Computed values

When a pair of substitutional Ti and P atoms on the Ru sublattice of Ru (space group P6_3/mmc, No. 194) (96-site supercell, 3.75 Å apart, on lattice sites 3.79 Å apart, sharing 4 host neighbours) is calculated with r2SCAN, the d_min(P-Ru) is 2.61 Å and the P off-site displacement is 0.05 Å.